At the AM05 level, PdAuAgIn (space group #119) shows an energy of formation of -0.28 eV/atom.

According to PET-OMAD-S (machine-learned potential), ScAg5 (space group P-62m) has a shear modulus (Hill average) of 34.29 GPa, a Young's modulus (Hill average) of 93.08 GPa, an elastic constant C11 of 159.7 GPa, an elastic constant C12 of 95.12 GPa, an elastic constant C13 of 71.89 GPa and an elastic constant C33 of 179.5 GPa.

According to MS0, BaAl2As2 (space group #166) (remark: doubtful: the gap is so narrow that the bands may be crossed or inverted) has a computed smallest direct gap of 0.990 eV.

At the r²SCAN level, ordered ZnGa1.5Al0.5O4 (space group #166) ((0001) in-plane biaxial strain of +1.5%) shows a strain normal to the (0001) plane of -0.943 %.